{"formula": "Al2Fe3Si", "sg": "P6_3/mmc", "xc": "DFT (r2SCAN)", "Fe-3d N(EF) per eV per Fe atom": 0.56, "Al-3p N(EF) per eV per Al atom": 0.11, "Si-3p N(EF) per eV per Si atom": 0.15}
{"formula": "MnMgF6", "sg": "R-3", "xc": "r2SCAN+U", "average Bader volume of Mg [Å3]": 4.5, "average Bader volume of Mn [Å3]": 6.1, "average Bader volume of F [Å3]": 13.8}
{"formula": "PdZnF5", "sg": "C2/c", "xc": "r2SCAN shifted to the HSE06 gap", "calculated offset of the absorption onset above the band gap [eV]": 0.09, "energy at which direct absorption first reaches 10 per micrometre [eV]": 3.01, "linear absorption coefficient (direct transitions, 589 nm) [per μm]": 0.00, "photovoltaic efficiency limit of a 0.5 μm film from direct optical transitions [%]": 4.3}
{"formula": "Sn2AgRh2", "sg": "P4/mbm", "xc": "DFT (r2SCAN)", "imaginary dielectric function ε2 (interband only) at 0.5 eV": 34, "imaginary dielectric function ε2 (interband only) at 0.75 eV": 22, "imaginary dielectric function ε2 (interband only) at 1 eV": 20, "imaginary dielectric function ε2 (interband only) at 1.25 eV": 13, "imaginary dielectric function ε2 (interband only) at 1.5 eV": 18, "imaginary dielectric function ε2 (interband only) at 2 eV": 16}